Calculated properties

Task: estimate the ωB97X-D3(BJ) result for gaseous RhBr⁻ (doublet, anion of: rhodium monobromide).
Answer: Rh–Br distance 2.433 Å

Task: estimate the ωB97X-D3(BJ) result for gaseous RhBr(CO)2⁻ (doublet, anion of: bromodicarbonylrhodium).
Answer: Rh–Br distance 2.518 Å, Rh–C distance (center to ligand) 1.846 Å, θ$_{min}$(Br–Rh–C) 131 deg, largest Br–Rh–C bond angle 135 deg and C–Rh–C angle 93 deg